DFT results

Cu6SnMoS8 (F-43m, #216) was studied in SG4, where its me* equals 0.18 m_0.
Within GGA-PBEsol, Cs2Rb2KCuSb2 (R-3m, #166) (biaxial ε∥ = +1%, (10-10) plane) is found to have a me* of 0.19 m_0.
TiSnPtS6 (R3, #146) (+2% (0001) biaxial strain, out-of-plane dimension fixed) was studied in r2SCAN+D3(BJ), where its me* equals 1.23 m_0.
Mg2HgSe2Te (Cmc21, #36) was studied in HSE, where its me* equals 0.17 m_0.
Within M06-SX, Al4C2SSe (I-4, #82) is found to have a me* of 0.30 m_0.
Within HSE, BaSrCa2Te8 (P422) is found to have a me* of 0.38 m_0.
Within r2SCAN+SOC, fergusonite lutetium orthoniobate (uniaxial [010] strain of -1%) is found to have a me* of 1.82 m_0.
Al6AsP5 (Cm) (+1% uniaxial strain along [001]) was studied in GGA-PBEsol, where its me* equals 0.32 m_0.